Simulation summary

formula, symmetry, case, theory, remark, result
KNdTe2, R-3m, electrons, HSE, -, 300 K Seebeck coefficient when doped to 1e+18 carriers per cubic centimeter -521 μV/K; 300 K Seebeck coefficient when doped to 1e+19 carriers per cubic centimeter -325 μV/K; 300 K Seebeck coefficient when doped to 1e+20 carriers per cubic centimeter -145 μV/K; 300 K Seebeck coefficient when doped to 1e+21 carriers per cubic centimeter -41 μV/K
SrLa2HfO6, R3, holes, r2SCAN + spin-orbit coupling, -, 300 K Seebeck coefficient when doped to 1e+18 carriers per cubic centimeter 748 μV/K; 300 K Seebeck coefficient when doped to 1e+19 carriers per cubic centimeter 550 μV/K; 300 K Seebeck coefficient when doped to 1e+20 carriers per cubic centimeter 353 μV/K; 300 K Seebeck coefficient when doped to 1e+21 carriers per cubic centimeter 164 μV/K
defect chalcopyrite HgAl2S4, -, holes, r2SCAN + spin-orbit coupling, -, 300 K Seebeck coefficient when doped to 1e+18 carriers per cubic centimeter 746 μV/K; 300 K Seebeck coefficient when doped to 1e+19 carriers per cubic centimeter 548 μV/K; 300 K Seebeck coefficient when doped to 1e+20 carriers per cubic centimeter 352 μV/K; 300 K Seebeck coefficient when doped to 1e+21 carriers per cubic centimeter 172 μV/K
Zn3Al2Te6, R3, holes, r2SCAN + spin-orbit coupling, -, 300 K Seebeck coefficient when doped to 1e+18 carriers per cubic centimeter 521 μV/K; 300 K Seebeck coefficient when doped to 1e+19 carriers per cubic centimeter 325 μV/K; 300 K Seebeck coefficient when doped to 1e+20 carriers per cubic centimeter 141 μV/K; 300 K Seebeck coefficient when doped to 1e+21 carriers per cubic centimeter 34 μV/K
Ba2WO3F4, Cc, electrons, r2SCAN + spin-orbit coupling, -, 300 K Seebeck coefficient when doped to 1e+18 carriers per cubic centimeter -714 μV/K; 300 K Seebeck coefficient when doped to 1e+19 carriers per cubic centimeter -516 μV/K; 300 K Seebeck coefficient when doped to 1e+20 carriers per cubic centimeter -317 μV/K; 300 K Seebeck coefficient when doped to 1e+21 carriers per cubic centimeter -111 μV/K
Na2SnTeO6, P2_1/c, electrons, r2SCAN + spin-orbit coupling, -, 300 K Seebeck coefficient when doped to 1e+18 carriers per cubic centimeter -401 μV/K; 300 K Seebeck coefficient when doped to 1e+19 carriers per cubic centimeter -210 μV/K; 300 K Seebeck coefficient when doped to 1e+20 carriers per cubic centimeter -68 μV/K
MgGa2Se2S2, R-3m, electrons, r2SCAN + spin-orbit coupling, -, 300 K Seebeck coefficient when doped to 1e+18 carriers per cubic centimeter -280 μV/K; 300 K Seebeck coefficient when doped to 1e+19 carriers per cubic centimeter -112 μV/K; 300 K Seebeck coefficient when doped to 1e+20 carriers per cubic centimeter -35 μV/K
AgZnGaTe3, Cm, holes, r2SCAN + spin-orbit coupling, "The undoped crystal's own electrons and holes change the coefficient by 10 μV/K or more up to 10¹⁸ per cm³ at 600 K and up to 10¹⁹ at 900 K, and the second set's often at heavier doping and lower temperature too. Those values, of which some even have their sign reversed, hang on the gap, and on giving electrons and holes the same relaxation time. r2SCAN usually makes a gap too narrow. HSE06 gives these bands a gap of 0.83 eV", 300 K Seebeck coefficient when doped to 1e+18 carriers per cubic centimeter 421 μV/K; 300 K Seebeck coefficient when doped to 1e+19 carriers per cubic centimeter 243 μV/K; 300 K Seebeck coefficient when doped to 1e+20 carriers per cubic centimeter 116 μV/K; 300 K Seebeck coefficient when doped to 1e+21 carriers per cubic centimeter 25 μV/K
Mg4B6O13, I-43m, electrons, r2SCAN + spin-orbit coupling, -, 300 K Seebeck coefficient when doped to 1e+18 carriers per cubic centimeter -430 μV/K; 300 K Seebeck coefficient when doped to 1e+19 carriers per cubic centimeter -237 μV/K; 300 K Seebeck coefficient when doped to 1e+20 carriers per cubic centimeter -83 μV/K; 300 K Seebeck coefficient when doped to 1e+21 carriers per cubic centimeter -20 μV/K
LiYS2, R-3m, holes, r2SCAN + spin-orbit coupling, -, 300 K Seebeck coefficient when doped to 1e+18 carriers per cubic centimeter 574 μV/K; 300 K Seebeck coefficient when doped to 1e+19 carriers per cubic centimeter 376 μV/K; 300 K Seebeck coefficient when doped to 1e+20 carriers per cubic centimeter 179 μV/K; 300 K Seebeck coefficient when doped to 1e+21 carriers per cubic centimeter 52 μV/K
AgTaS3, Cmcm, holes, r2SCAN + spin-orbit coupling, "The undoped crystal's own electrons and holes change the coefficient by 10 μV/K or more up to 10¹⁹ per cm³ at 300 K, up to 10²⁰ at 600 K and up to 10²⁰ at 900 K, and the second set's often at heavier doping and lower temperature too. Those values hang on the gap, and on giving electrons and holes the same relaxation time. r2SCAN usually makes a gap too narrow. HSE06 gives these bands a gap of 0.41 eV", 300 K Seebeck coefficient when doped to 1e+18 carriers per cubic centimeter 44 μV/K; 300 K Seebeck coefficient when doped to 1e+19 carriers per cubic centimeter 128 μV/K; 300 K Seebeck coefficient when doped to 1e+20 carriers per cubic centimeter 79 μV/K; 300 K Seebeck coefficient when doped to 1e+21 carriers per cubic centimeter 25 μV/K
FeAsS (iron arsenic sulfide), P2_1/c, electrons, r2SCAN + spin-orbit coupling, "The undoped crystal's own electrons and holes change the coefficient by 10 μV/K or more up to 10¹⁸ per cm³ at 600 K and up to 10¹⁹ at 900 K, and the second set's often at heavier doping and lower temperature too. Those values hang on the gap, and on giving electrons and holes the same relaxation time. r2SCAN usually makes a gap too narrow", 300 K Seebeck coefficient when doped to 1e+18 carriers per cubic centimeter -631 μV/K; 300 K Seebeck coefficient when doped to 1e+19 carriers per cubic centimeter -433 μV/K; 300 K Seebeck coefficient when doped to 1e+20 carriers per cubic centimeter -243 μV/K; 300 K Seebeck coefficient when doped to 1e+21 carriers per cubic centimeter -106 μV/K
LiMnO4·3H2O, P6_3mc, electrons, HSE06 + spin-orbit coupling, "The electrons are so heavy that they may hop rather than move in bands, which the calculation assumes", 300 K Seebeck coefficient when doped to 1e+18 carriers per cubic centimeter -854 μV/K; 300 K Seebeck coefficient when doped to 1e+19 carriers per cubic centimeter -656 μV/K; 300 K Seebeck coefficient when doped to 1e+20 carriers per cubic centimeter -458 μV/K; 300 K Seebeck coefficient when doped to 1e+21 carriers per cubic centimeter -262 μV/K
IrSi3P3, P2_1, holes, HSE06 + spin-orbit coupling, -, 300 K Seebeck coefficient when doped to 1e+18 carriers per cubic centimeter 583 μV/K; 300 K Seebeck coefficient when doped to 1e+19 carriers per cubic centimeter 387 μV/K; 300 K Seebeck coefficient when doped to 1e+20 carriers per cubic centimeter 204 μV/K; 300 K Seebeck coefficient when doped to 1e+21 carriers per cubic centimeter 64 μV/K
chalcopyrite copper aluminum diselenide, I-42d, holes, r2SCAN + spin-orbit coupling, -, 300 K Seebeck coefficient when doped to 1e+18 carriers per cubic centimeter 510 μV/K; 300 K Seebeck coefficient when doped to 1e+19 carriers per cubic centimeter 320 μV/K; 300 K Seebeck coefficient when doped to 1e+20 carriers per cubic centimeter 171 μV/K; 300 K Seebeck coefficient when doped to 1e+21 carriers per cubic centimeter 83 μV/K
La3Ge3Cl2, C2/m, electrons, HSE06 + spin-orbit coupling, -, 300 K Seebeck coefficient when doped to 1e+18 carriers per cubic centimeter -8 μV/K; 300 K Seebeck coefficient when doped to 1e+19 carriers per cubic centimeter -8 μV/K; 300 K Seebeck coefficient when doped to 1e+20 carriers per cubic centimeter -8 μV/K; 300 K Seebeck coefficient when doped to 1e+21 carriers per cubic centimeter -3 μV/K
normal spinel magnesium orthotitanate, Fd-3m, electrons, HSE06 + spin-orbit coupling, "The electrons are so heavy that they may hop rather than move in bands, which the calculation assumes", 300 K Seebeck coefficient when doped to 1e+18 carriers per cubic centimeter -818 μV/K; 300 K Seebeck coefficient when doped to 1e+19 carriers per cubic centimeter -620 μV/K; 300 K Seebeck coefficient when doped to 1e+20 carriers per cubic centimeter -423 μV/K; 300 K Seebeck coefficient when doped to 1e+21 carriers per cubic centimeter -240 μV/K
ZnBe3Se4, P-43m, electrons, HSE06 + spin-orbit coupling, -, 300 K Seebeck coefficient when doped to 1e+18 carriers per cubic centimeter -489 μV/K; 300 K Seebeck coefficient when doped to 1e+19 carriers per cubic centimeter -293 μV/K; 300 K Seebeck coefficient when doped to 1e+20 carriers per cubic centimeter -117 μV/K; 300 K Seebeck coefficient when doped to 1e+21 carriers per cubic centimeter -29 μV/K
cubic strontium stannate, Pm-3m, electrons, r2SCAN + spin-orbit coupling, -, 300 K Seebeck coefficient when doped to 1e+18 carriers per cubic centimeter -305 μV/K; 300 K Seebeck coefficient when doped to 1e+19 carriers per cubic centimeter -129 μV/K; 300 K Seebeck coefficient when doped to 1e+20 carriers per cubic centimeter -33 μV/K
Sr2ZnPN, P2_1/m, holes, HSE06 + spin-orbit coupling, -, 300 K Seebeck coefficient when doped to 1e+18 carriers per cubic centimeter 464 μV/K; 300 K Seebeck coefficient when doped to 1e+19 carriers per cubic centimeter 271 μV/K; 300 K Seebeck coefficient when doped to 1e+20 carriers per cubic centimeter 112 μV/K; 300 K Seebeck coefficient when doped to 1e+21 carriers per cubic centimeter 15 μV/K
ZnBeSe2, Cm, electrons, HSE06 + spin-orbit coupling, -, 300 K Seebeck coefficient when doped to 1e+18 carriers per cubic centimeter -440 μV/K; 300 K Seebeck coefficient when doped to 1e+19 carriers per cubic centimeter -263 μV/K; 300 K Seebeck coefficient when doped to 1e+20 carriers per cubic centimeter -117 μV/K; 300 K Seebeck coefficient when doped to 1e+21 carriers per cubic centimeter -30 μV/K
double perovskite Cs2NaTbCl6, -, electrons, r2SCAN + spin-orbit coupling, -, 300 K Seebeck coefficient when doped to 1e+18 carriers per cubic centimeter -619 μV/K; 300 K Seebeck coefficient when doped to 1e+19 carriers per cubic centimeter -422 μV/K; 300 K Seebeck coefficient when doped to 1e+20 carriers per cubic centimeter -232 μV/K; 300 K Seebeck coefficient when doped to 1e+21 carriers per cubic centimeter -92 μV/K
Se2S, P2_1, electrons, r2SCAN + spin-orbit coupling, -, 300 K Seebeck coefficient when doped to 1e+18 carriers per cubic centimeter -580 μV/K; 300 K Seebeck coefficient when doped to 1e+19 carriers per cubic centimeter -385 μV/K; 300 K Seebeck coefficient when doped to 1e+20 carriers per cubic centimeter -214 μV/K; 300 K Seebeck coefficient when doped to 1e+21 carriers per cubic centimeter -85 μV/K
SrLaGa3O7, Cmm2, electrons, r2SCAN + spin-orbit coupling, -, 300 K Seebeck coefficient when doped to 1e+18 carriers per cubic centimeter -376 μV/K; 300 K Seebeck coefficient when doped to 1e+19 carriers per cubic centimeter -188 μV/K; 300 K Seebeck coefficient when doped to 1e+20 carriers per cubic centimeter -56 μV/K